HSE06@PBE gives Ca3PSb [Pmm2] a calculated band gap of 0.99 eV.
Tersoff (force field) gives ordered Ge0.4Si0.6 [R3m] (-2.4% biaxial strain in the (0001) plane) a volume per atom of 20.3 Å3/atom.